Simulation summary

SnIn₃Ag₂ in Fmm2 | PET-OMat-S (machine-learned potential) | shear sound speed (polycrystalline): 1.404 km s⁻¹ | θD from elastic constants: 164.2 K
Au2CdSiSe2Te2 in C2 | AM05 | calculated bandgap: 0.7 eV
AlZn₂Y₄Li in R3̄m | DFT-PBEsol | ρ(300 K): 95 μΩ cm
Cu₄NbIn in F4̄3m | optB88-vdW (remark: doubtful: a missing or small moment may come from starting with too little spin, or none) | formation enthalpy: 0.1 eV per atom
MgRuO4 in Pnc2 | MACE-MPA-0 (machine-learned potential) (remark: without LO-TO splitting) | maximum zone-center phonon frequency (no LO-TO splitting): 668 cm⁻¹
rock-salt CaTe, (110) in-plane biaxial strain of +1.5% | vdW-DF-cx | strain-induced change in total energy: 3.248 meV atom⁻¹ | avg. in-plane stress (+ = tension): 1.087 GPa
AlInSTe in Pm, (001) in-plane biaxial strain of +1% | DFT-PBEsol | average volume per atom: 26 Å³ per atom
K3O4Cl in I4/mmm | HSEsol | density of states within about 0.2 eV of the Fermi energy: 1.079 states/eV per atom | stiffness matrix element C11: 37.53 GPa | stiffness matrix element C12: 22.79 GPa | stiffness matrix element C13: 6.68 GPa | stiffness matrix element C33: 62.93 GPa | stiffness matrix element C44: -7.41 GPa